First-principles data

crystal  symmetry  system  functional  remark  γ$_{surf}$ [J/m^2]
TaSi$_{2}$ (tantalum silicide)  I4/mmm, #139  (105) facet  PBEsol  -  2.3
Ba3Ir2O9  P-6m2  (10-11) surface  r2SCAN  may be polar  0.7
KBaCu2Sb2  P21/c  (11-1) surface  r²SCAN+rVV10  -  0.7
Ga$_{2}$La$_{2}$PbBaO$_{8}$ (11$\bar{1}$)  P2$_{1}$, #4  -  r2SCAN  -  1.0
Zr-Ti compound ZrTi$_{3}$  P6/mmm, #191  (10$\bar{1}$1) facet  r2SCAN  -  2.0
PbHgS (lead mercury sulfide)  P2$_{1}$/m, #11  (10$\bar{1}$) facet  r²SCAN+rVV10  -  0.2
Cs$_{7}$Cu$_{7}$O$_{16}$ (101)  P$\bar{1}$, #2  -  r²SCAN+U  perhaps lowered by a distortion  0.2
Pd-Zn-In compound Pd$_{5}$Zn$_{2}$In$_{2}$  P$\bar{3}$m1, #164  (01$\bar{1}$3) facet  r2SCAN  -  1.1
LiGaGe2Si5As2  P3m1  (01-17) surface  r²SCAN+rVV10  perhaps lowered by a distortion  1.1
Zn$_{4}$B$_{6}$O$_{13}$ (110)  I$\bar{4}$3m, #217  -  PBEsol  may be polar  1.6
Ba$_{2}$GeO$_{4}$ (101)  P2$_{1}$/c, #14  -  r2SCAN  -  0.8
AgTe$_{4}$ (silver telluride)  C2, #5  (10$\bar{1}$) facet  r²SCAN+rVV10  -  0.3